First-principles data

a-SiO2 terminated by OH at an areal density of 4.1 nm⁻², band of the O-H stretch of weakly hydrogen-bonded OH bonded to Si (mixed with the O-H stretch of hydrogen-bonded OH bonded to Si; one mode per cell) at the reacting site before the step O-H* + O-Si(nPr)Cl2* → (O)2Si(nPr)Cl* + HCl (earlier: Si(nPr)Cl3 binds at O-H and loses Cl as HCl), computational cell 1.5 nm² in area by rev-vdW-DF2 (remark: such values missed their lab check in r2SCAN+rVV10; one small patch, and a learned potential made the glass) -> harmonic vibrational wavenumber ν̃ 3571 cm^-1
β-Si3N4(0001) with surface densities of 6.0 nm⁻² for NH2 and 6.0 nm⁻² for NH, band of the Si-N stretch of NH bonded to Mo and Si (mixed with the Si-N stretch of NH2 bonded to Si; Mo-N stretch of NH bonded to Mo and Si; one mode per cell) at the reacting site after the step N-H* + Mo(NtBu)2(NMe2)2 → N-Mo(NtBu)2(NMe2)* + HNMe2, computational cell 1.5 nm² in area by rev-vdW-DF2 (remark: such values missed their lab check in r2SCAN+rVV10; the product may have lower forms) -> harmonic vibrational wavenumber ν̃ 856 cm^-1
zinc-blende Si0.5Ge0.5, hydrogen-carbon pair (H_i–C_Si), an ordered alloy, charge 0, C3v symmetry, local vibrational mode: the highest of 4, mainly a stretch of C-H by HSE06 at r2SCAN's lattice -> harmonic frequency calculated in the 64-atom host supercell with one k-point 2812 cm^-1
bare Ir(111), band of the C-H stretch of CH3 bonded to O (the 3rd highest in wavenumber of 3 such; one mode per cell) at the reacting site before the step OMe* + H* → MeOH (earlier: MeOH dissociates at a bond to H), 1.0 nm² cell by rev-vdW-DF2 (remark: such values missed their lab check in r2SCAN+rVV10) -> harmonic vibrational wavenumber ν̃ 2732 cm^-1
wurtzite GaN (P63mc), Fe on Ga's site next to interstitial N, charge 0, Cs symmetry, local vibrational mode: the 3rd highest of 4, in a phonon gap by PBEsol at r2SCAN's lattice (remark: its lab check passed, but had no case like this) -> ω_harm 471 cm^-1
2H-tungsten(IV) selenide, phosphorus-molybdenum pair (P_Se–Mo_W), 2H polytype, at the measured lattice, charge -1, Cs symmetry, local vibrational mode: the highest of 4 by HSE06 -> ω_harm 396 cm^-1
ferroelectric orthorhombic hafnium(IV) oxide, magnesium-carbon pair (Mg_Hf–C_O), charge +1, at a 3-fold site of O, C1 symmetry, local vibrational mode: the highest of 2 by PBEsol at r2SCAN's lattice (remark: its lab check passed, but had no case like this) -> ω_harm 1081 cm^-1
fluorite calcium difluoride, oxygen-oxygen pair (O_F–O_F), charge 0, D2h symmetry, local vibrational mode: the 2nd highest of 3 by PBEsol at r2SCAN's lattice -> ω_harm 498 cm^-1
a-InGaZnO4 terminated by OH at an areal density of 6.9 nm⁻², band of the O-H stretch of OH bonded to Al (one mode per cell) at the reacting site after the step O-AlMe(OiPr)* + H2O → O-Al(OH)(OiPr)* + CH4 (earlier: AlMe2(OiPr) monomer binds at O-H and loses Me as CH4), computational cell 1.2 nm² in area by rev-vdW-DF2 (remark: such values missed their lab check in r2SCAN+rVV10; one small patch, and a learned potential made the glass; the product may have lower forms) -> harmonic vibrational wavenumber ν̃ 3779 cm^-1
clean Mo(110) surface, band of the antisymmetric deformation of CH3 bonded to three Mo (mixed with the umbrella of CH3 bonded to three Mo; the lower in wavenumber of 2 such; one mode per cell) at the reacting site after the step GaMe3 → GaMe2* + Me*, computational cell 1.1 nm² in area by rev-vdW-DF2 (remark: such values missed their lab check in r2SCAN+rVV10; the product may have lower forms) -> harmonic vibrational wavenumber ν̃ 1251 cm^-1
clean Ru(0001) surface, loss peak (mostly the wag of CH2 bonded to C and three Ru) in the infrared difference spectrum (after less before, reacting groups only, field normal to the surface, 20 cm-1 line width) of the step Et* → CH2=CH2* + H* (earlier: Et is adsorbed alone), computational cell 1.0 nm² in area by r2SCAN+rVV10 (remark: such values missed their lab check in r2SCAN+rVV10; the product may have lower forms) -> harmonic vibrational wavenumber ν̃ 1374 cm^-1
clean Ta(110) surface, band of the bend of CH bonded to two C and two Ta (mixed with the C-C stretch of CH bonded to two C and two Ta; the 7th highest in wavenumber of 9 such; one mode per cell) at the reacting site after the step RuCp2 → Ru(C5H5)* + C5H5*, computational cell 1.2 nm² in area by PBEsol (remark: such values missed their lab check in r2SCAN+rVV10; the product may have lower forms) -> harmonic vibrational wavenumber ν̃ 808 cm^-1